DFT results

We ran r2SCAN on Y4CSeS2 in P2/m and found that its electron-phonon resistivity at 300 K is 36 micro-ohm cm. When orthorhombic ordered Sn0.25Ge0.25Si0.5O2 in No. 71 is calculated with PET-OMat-S (machine-learned potential), the Hill-averaged shear modulus G_H is 130.3 GPa, the Hill Young's modulus E_H is 327.3 GPa, the Poisson's ratio (Voigt–Reuss–Hill average) is 0.256, the polycrystalline P-wave velocity is 8.552 km s⁻¹, the polycrystalline shear wave velocity is 4.898 km s⁻¹ and the θ_D^el is 763.2 K. When rhombohedral boron nitride (-1% uniaxial strain along [11-20]) is calculated with rev-vdW-DF2, the min. optical phonon freq. at Γ (imag. as negative) is 738.0 cm^-1, the average κ_L at 300 K is 188.9 W/m·K, the lattice thermal conductivity perpendicular to the c axis at 300 K is 280.0 W/m·K and the directionally averaged lattice thermal conductivity at 300 K without isotope scattering is 237.2 W/m·K. In experiments on unstrained BN (hexagonal, P63/mmc), the thermal conductivity is 585 W/(m K) (in the basal plane, bulk, boron-10 isotopically enriched). In experiments on unstrained BN (phase not stated), the thermal conductivity is 60 W/(m K) (ceramic, 298 to 373 K). When hexagonal AsBaCu in No. 187 is calculated with PET-OMAD-S (machine-learned potential), the bulk modulus B_0 is 55 GPa. We ran LDA on Li3AgBr4 in I-42m and found that its enthalpy of formation is -1.5 eV/atom. When tetragonal ClSTb in No. 129 is calculated with PBEsol, the calculated bandgap is 0.0 eV. We ran PBEsol on trigonal Hg3SSeTe in No. 156 (on the lattice of Cd3SSeTe) and found that its average distance from each atom to its closest neighbor is 2.609 Å and its Hg-site bond length averaged over the 4 nearest neighbours is 2.660 Å. We ran HSE06 on trigonal Mg2Pd2Sc in No. 164 and found that its bulk modulus B_0 is 79 GPa. We ran rVV10 on hexagonal Se2SnZn in No. 186 and found that its hole conductivity effective mass (directional harmonic mean) is 0.362 m₀, its Hill-averaged shear modulus G_H is 11.33 GPa, its Hill Young's modulus E_H is 29.92 GPa, its elastic tensor component C11 is 64.30 GPa and its elastic tensor component C12 is 24.30 GPa. We ran rVV10 on KSnFI2 in P21/m (+3% biaxial strain in the (001) plane, other dimensions held) and found that its energy difference ΔE with respect to the unstrained lattice is 6.870 meV/atom and its direction-averaged in-plane stress σ_ip (positive for tension) is 1.034 GPa. When InAl2Ga2As5 in Imm2 is calculated with HSE06, the highest Γ-point phonon frequency of the simulation cell is 360.8 cm^-1. When CsRb3K2As2 in P3m1 (+1% uniaxial strain along [0001]) is calculated with r2SCAN, the average volume per atom is 42 Å³/atom.